At the r²SCAN+U level, Bi2MgNiO6 (space group P2_1/c) shows a D(EF) of 0.077 per eV per atom.